Crystal  Method  Result
TiBr<sub>2</sub>* on Al-terminated Al<sub>3</sub>Ti(110)  rev-vdW-DF2  shortest Ti-Ti bond length at the adsorbate/surface interface 2.61 Å; shortest interfacial Ti–Al bond, adsorbate Ti to surface Al 2.84 Å; shortest interfacial Br–Al bond, adsorbate Br to surface Al 2.69 Å; Ti–Br bond length in the adsorbate 2.48 Å
TiHF<sub>3</sub> on Al-terminated gamma-TiAl(110)  rev-vdW-DF2  shortest Ti-Ti bond length at the adsorbate/surface interface 2.65 Å; shortest interfacial Ti–Al bond, adsorbate Ti to surface Al 2.78 Å; shortest interfacial F–Al bond, adsorbate F to surface Al 1.85 Å; shortest interfacial H–Al bond, adsorbate H to surface Al 1.75 Å; length of the longest Ti-F bond within the adsorbed species 2.03 Å; Ti–H bond length in the adsorbate 1.86 Å